DFT results

Calculations on stannite-type Cu2ZnGeTe4 with DFT-LDA yield a calculated electronic gap between occupied and empty levels of 0.000 eV.